Calculated properties

## rhombohedral ZnInGaO4 (R3m), vanadium replacing In, modeled as ordered, q = +2 defects at 1E20/cm³, no phonon scattering by electrons or holes
r2SCAN + T-matrix and Boltzmann transport results
remark: this method missed its lab check on dopants that give free carriers; the defect's scattering is probably a little low; the change in the bonds probably reaches beyond the atoms calculated; the real, disordered material conducts heat much less well
κL (⊥ c, 300 K): 20.0 W/m·K
lattice contribution to the thermal conductivity in the c direction at 300 K: 16.2 W/m·K

## Rh(111) with 1/4 ML of substitutional Al in the topmost layer
PBEsol results
remark: the added element's arrangement is assumed
εd (surface-layer Rh, EF = 0): -1.73 eV

## corundum (Al2O3), missing Al atom next to Si replacing Al, charge 0, spin 1, about C1 symmetry, nucleus: Al with 6 O at 1.80 to 2.07 Å, 1.94 Å from the atom with the most spin, mean of 2 alike
HSE06 results
aluminum-27 nuclear quadrupole coupling eQV_zz/h: 2.36 MHz
nuclear quadrupole coupling asymmetry η: 0.62
Voronoi spin population of the atom: -0.006 electrons
integrated s spin density inside the atomic PAW sphere: -0.002 electrons
p-orbital spin population in the atom's PAW sphere: -0.003 electrons
Nd↑ − Nd↓ in the atom's PAW sphere: -0.001 electrons

## dissociative electron capture by LiBr yielding Li⁻ + Br in the gas phase
CCSD(T)//ωB97X-D3(BJ) results
remark: not checked against measurements
thermodynamic threshold (T = 0 K): 3.58 eV

## isolated O⁰–Zr⁰ atom pair, different orbitals for different spins, lowest state found
scalar-relativistic MP2 results
remark: unlike r2SCAN's
N↑ − N↓ at 0.8 Å separation: 2
N↑ − N↓ at 1.2 Å separation: 0.00
N↑ − N↓ at 1.3 Å separation: 0.00
N↑ − N↓ at 1.4 Å separation: 0.00
N↑ − N↓ at 1.5 Å separation: 0.00

## gaseous ICl3, name: iodine trichloride
ωB97M-V//ωB97X-D3(BJ) results
remark: not checked against measurements
vertical ionisation energy (VIE): 10.45 eV
adiabatic ionization energy (rearranged cation): 9.43 eV
vertical electron affinity: 2.49 eV
AEA: 3.74 eV
anion vertical detachment energy: 4.66 eV

## Cl at the coincidence interface of Rh(111) with Ta-terminated WC-type TaN(0001), one solute atom per 1.00 nm², matched at 16:13 surface cells, rotated by 13.9°, TaN strained by 1.5% and 1.5%
PBEsol results
remark: not checked against measurements; an idealized interface, with no sites tried inside the TaN
lowest segregation energy, referenced to a substitutional site in bulk Rh (negative values favour segregation): -0.58 eV

## fluorine-terminated m-ZrO2(-111) with a F surface density of 18.0 nm⁻², reaction Zr* + 4 F* + 4 HBr(g) → Zr vacancy + ZrBr4(g) + 4 HF(g) at a top Zr atom (originally bonded to already come out onto the surface, 6.4 Å from its site, and has 6 F), 1.33 nm² cell of a rebuilt version of the surface
r2SCAN+rVV10 results
remark: this method missed its lab check on which materials etch; the surface has many rebuilt forms, and lower ones may exist; the surface is metastable, as it has a lower form
energy of the overall reaction per atom removed: 3.22 eV

## gas-phase dissociative ionization e⁻ + FeCpH(CO)2 → FeCp(CO)2⁺ + H + 2 e⁻
ωB97M-V//ωB97X-D3(BJ) results
remark: not checked against measurements
thermodynamic threshold (T = 0 K): 9.43 eV

## rutile GeO2, Mo replacing Ge
HSE06 results
remark: a charge may not be stable
lowest stable charge state: -1 e

## Si-I, H at an interstitial site next to a substitutional Sn dopant, spin state with total moment 1 μB for defect charge 0 and 0 μB for defect charge -1
HISS + one-dimensional multiphonon theory with HSE06 coupling results
remark: one charge is never the lowest (negative U); from an extrapolated curve; other routes probably dominate; such values missed their lab check badly, and real capture can be far faster
direct non-radiative multiphonon capture cross-section for electrons at 300 K, defect initially in charge state 0: 3e-20 cm²

## monoclinic ZrO2, Mg replacing Zr, charge -1, spin 1/2, about C1 symmetry, nucleus: Zr with 7 O at 2.05 to 2.25 Å, 2.25 Å from the atom with the most spin
HSE06 results
remark: this charge is never the stable one; the isotropic part is numerically unsure by about 3 MHz; the isotropic part lacks core polarization
isotropic component of the ⁹¹Zr hyperfine tensor: 9.64 MHz

## In,Ta-codoped polar orthorhombic HfO2 (Pca2₁) with 3.12% In and 3.12% Ta on the cation sites, cell and ions relaxed to zero stress, single Hf30InTaO64 SQS cell, single-domain state, 1 along the long axis, 3 along P measured from the fluorite phase
LDA results
remark: not checked against measurements
elastic tensor component C44: 95 GPa
elastic tensor component C55: 100 GPa
elastic tensor component C66: 142 GPa

## the gas-phase dissociative ionization e⁻ + AuCl(NH3) → AuCl + NH3⁺ + 2 e⁻
r2SCAN-D4//ωB97X-D3(BJ) results
remark: not checked against measurements
thermodynamic threshold (T = 0 K): 12.02 eV

## N_O near the a-HfO2/a-InGaZn4O7 interface, in the amorphous InGaZn4O7, 6.7 Å away from interface 1
TASK results
remark: one site in one model; shallow levels aren't counted; includes a wider rearrangement of the stack
stable defect charge at EF − EV = 0, with EV that of a-InGaZn4O7: 3 e
equilibrium charge state at EF = EC in a-InGaZn4O7: -1 e

## gas-phase dissociative ionization e⁻ + Co(CO)(NO)(NCMe) → Co(CO)(NCMe)⁺ + NO + 2 e⁻, NCMe: acetonitrile
ωB97M-V//ωB97X-D3(BJ) results
remark: not checked against measurements; spin-contaminated
thermodynamic threshold (T = 0 K): 6.96 eV

## cubic AlAs, P replacing Al, uncharged
PBEsol (partly with r2SCAN force constants) + T-matrix and Boltzmann transport results
remark: the same calculation in r2SCAN missed its lab check; from a small supercell, whose images affect the defect strongly; the force constants are rough
defect density required to reduce the lattice thermal conductivity by 10% at 300 K: 1.8e+18 per cm³
defect density required to reduce the lattice thermal conductivity by 50% at 300 K: 3.6e+19 per cm³

## tetragonal Re2Al (I4/mmm), native Re interstitial, interstitial void site, not a split interstitial, lowest-energy configuration found
RPBE + dilute-defect thermodynamics with r2SCAN vibrations results
remark: not checked against measurements
log₁₀ of the thermal-equilibrium defect concentration per lattice site at 400 °C at exact stoichiometry: -54.7
lg cd at thermal equilibrium, 400 °C, +0.2 at.% Al off stoichiometry, cd per lattice site: -57.0
lg cd at thermal equilibrium, 400 °C, +0.2 at.% Re off stoichiometry, cd per lattice site: -52.4

## bare β-Ga2O3(010), ligand transfer O* + SiF4 → O-SiF3* + F*, which hands F to a top Ga atom (originally bonded to 3 O), 1.37 nm² cell
ωB97M-V//r2SCAN+rVV10 results
remark: not checked against measurements; a higher saddle may lie on the way; the saddle covers only a later part of the step; the surface is metastable, as it has a lower form
activation barrier relative to the adsorbed state: 0.16 eV
ETS relative to the separated reactants: -1.98 eV

## amorphous InGaZnO_x (In/Ga/Zn molar ratio 3/1/2), Zn atom (bonded to 6 O at 1.98 to 2.34 Å), pristine structure from quench run 5
r2SCAN with semicore states results
remark: such values missed their lab check; a learned potential made the glass
C_Q (e²qQ/h) of ⁶⁷Zn: 14.6 MHz

## *NiO(CH2CHCH2) → *Ni(CH2CHCH2) + *O over Ni(111)
harmonic transition-state theory on r2SCAN+rVV10//rev-vdW-DF2 results
remark: the same calculation in rev-vdW-DF2 missed its lab check on barriers; the saddle has no imaginary mode on a rigid slab
log10 of the forward rate coefficient in s⁻¹ at 200 °C: 7.4
log10 of the forward rate coefficient in s⁻¹ at 300 °C: 8.4
log10 of the forward rate coefficient in s⁻¹ at 400 °C: 9.0
log10 of the reverse rate constant in s⁻¹ at 300 °C, per site at unit coverages: 11.6

## NH2/NH-terminated amorphous Si3N4 (4.3 NH2/nm², 4.3 NH/nm²), reaction N-H* + LaCp3 → N-La(C5H5)2* + CpH (LaCp3 = tris(cyclopentadienyl)lanthanum), surface cell area 1.16 nm², p = 10 Pa
transition-state theory on r2SCAN+rVV10 results
remark: not checked against measurements; its edge-sharing tetrahedra may be unusually reactive; one patch of a glass that a learned potential made; the slab has a lower form
Ea for desorption of the gaseous product (Arrhenius, 250 °C): 0.46 eV
log10 of the product desorption prefactor in s⁻¹ (250 °C): 16.5
log10 k in s⁻¹ for the product desorption step at 250 °C: 12.1

## amorphous InGaZnO_x (In/Ga/Zn molar ratio 2/1/2), Zn atom (bonded to 4 O at 1.91 to 1.99 Å), pristine structure from quench run 2
r2SCAN with semicore states results
remark: such values missed their lab check; a learned potential made the glass
C_Q (e²qQ/h) of ⁶⁷Zn: -16.3 MHz

## tBuNH2 adsorbed on bare W(110), coverage 0.88 per nm², intact
r2SCAN+rVV10 in VASP results
remark: this method missed its lab check
E_slab+ads − E_slab − E_ads,free: -1.61 eV

## wet-etch step in which H3PO4 in water breaks the Si-Ge bond of the SiGe cluster model SiH2(GeH3)-GeH3, adduct-free direct pathway, 1 M etchant, 3 added explicit waters
LC-ωPBE-D3(BJ)/SMD//B3LYP-D4 results
remark: this method missed its lab check; ωB97M-V's barriers for Ge and SiGe are far above those from measured etch rates
free energy of activation ΔG_act (25 °C, max. rise from reactants or any prior minimum): 130.1 kJ/mol
log₁₀(k_TST/s⁻¹) per bond (25 °C, [etchant] = 1 M): -10.0

## Ga-Zn-O in the amorphous phase (Ga:Zn at. ratio 1:5), O atom (bonded to 4 Zn; 2.77 Å from the defect) at an O vacancy holding one H (charge +1; as H on metal; the missing O was bonded to 1 Ga and 2 Zn; nearest metals Ga at 1.9 Å, Zn at 2.0 Å, Zn at 2.6 Å, Zn at 2.8 Å and Zn at 2.9 Å)
r2SCAN results
remark: not checked against measurements; a learned potential made the glass; includes a lasting rearrangement of the glass; without the cell's charged background, about 0.2 eV higher per unit of positive charge; with the core hole its sign may differ
O 1s BE shift (initial state only) vs. mean O BE of the defect-free film: -0.17 eV
ΔEB(O 1s, initial state) with respect to the same site in the defect-free cell: 0.08 eV

## gaseous OsOF4⁺, doublet, cation of: tetrafluorooxoosmium
ωB97X-D3(BJ) results
Hirshfeld charge q(Os): 1.17 e
Hirshfeld charge q(O): 0.04 e
Hirshfeld charge on each F atom: -0.05 e
Hirshfeld atomic spin population of osmium: 0.70
Hirshfeld atomic spin population of oxygen: -0.06
Hirshfeld spin population on each F atom: 0.09

## amorphous HfO2 with a surface OH density of 6.7 nm⁻², surface O atom (bonded to 2 H and Hf; donating an H bond to Br, donating an H bond to O; 0.1 Å below the adsorbate-free surface's top heavy atom) beside reacted HBr (split into Br (with no bond to the surface) and H (on O)), coverage 0.84 × 10¹⁴ cm⁻²
HSE06 ΔSCF on r2SCAN+rVV10 geometries results
remark: its lab check passed, but had no case like this; one small patch, and a learned potential made the glass; other products may be lower
O 1s core ionization energy (relative to the vacuum level of the surface with no adsorbate, calibrated using one experimental peak): 537.50 eV
oxygen 1s core-electron binding energy shift (ΔCEBE) from the same level in the substrate: 3.15 eV

## the reaction cyclo[C(CHCH3)CHCHCHCH]* → cyclo[C(CHCH2)CHCHCHCH]* + H* on Al/Ir-terminated IrAl(110)
rev-vdW-DF2 results
d(C–H) at the transition state for the bond being cleaved: 1.47 Å
imaginary frequency of the transition state (magnitude, rigid slab): 806 cm-1
net Bader charge of the adsorbate at the transition state: -0.58 e
zero-point energy contribution to the forward activation barrier: -0.12 eV

## dissociative electron attachment to gas-phase TaCl4(OCH2CF3) forming OCH2CF3⁻ and TaCl4
B2GP-PLYP-D3(BJ)//ωB97X-D3(BJ) results
remark: not checked against measurements
thermodynamic threshold (T = 0 K): 1.73 eV

## isolated S⁰–Ir⁰ atom pair, different orbitals for different spins, lowest state found
scalar-relativistic r2SCAN results
expectation value of the total spin-squared operator S² at r = 0.3 Å: 0.76
expectation value of the total spin-squared operator S² at r = 0.35 Å: 0.76
expectation value of the total spin-squared operator S² at r = 0.4 Å: 0.76
expectation value of the total spin-squared operator S² at r = 0.45 Å: 0.76
expectation value of the total spin-squared operator S² at r = 0.5 Å: 0.76
expectation value of the total spin-squared operator S² at r = 0.6 Å: 0.76

## electron-induced heterolytic cleavage YCl2I → YCl2⁺ + I⁻ in the gas phase
B2GP-PLYP-D3(BJ)//ωB97X-D3(BJ) results
remark: not checked against measurements
thermodynamic threshold (T = 0 K): 7.59 eV